Calculated properties

| Crystal | Space group | Case | Theory | Remark | Marcus capture barrier (electron capture at charge +3) [eV] |
|---|---|---|---|---|---|
| monoclinic HfO2 | P2_1/c | complex formed by an oxygen monovacancy and tungsten at the hafnium position (VO–WHf), on O bonded to 3 Hf at 2.08 Å on average, magnetization 1 μB per cell at charge +3 and 2 μB per cell at charge +2 | DD-r2SCAN | the spin is unsure; the pair isn't bound at some charges; such barriers missed their lab check, and real ones can be far lower | 1.17 |